compound, system, functional, remark, result
4H-SiC (P63mc) with a substitutional Ga concentration of 1.0×10²¹/cm³ (2.08% of C lattice sites), "periodic array of neutral dopants, site beside 4 Si (hexagonal), at the undoped r2SCAN lattice, site symmetry 3m", r²SCAN, "not checked against measurements; another form is close in energy, and other methods may prefer it", interatomic distance from Ga averaged over its first nearest neighbors (1NN) 2.170 Å; d_min(Ga–NN) 2.157 Å; maximum nearest-neighbor (NN) distance d_max of Ga 2.174 Å; Ga off-centering distance 0.03 Å; total magnetization per dopant atom 1 Bohr magnetons; mean undoped-host bond length at the substitution site 1.886 Å
"heavily gallium-doped 3C-SiC (F-43m, doping concentration 1.8×10²¹ cm⁻³, 3.7% C-site substitution)", "periodic dopant array, charge state q = 0, cell fixed to the undoped r2SCAN lattice, local symmetry -43m", r²SCAN, not checked against measurements, interatomic distance from Ga averaged over its first nearest neighbors (1NN) 2.143 Å; Ga off-centering distance 0.00 Å; total magnetization per dopant atom 0.73 Bohr magnetons; mean undoped-host bond length at the substitution site 1.887 Å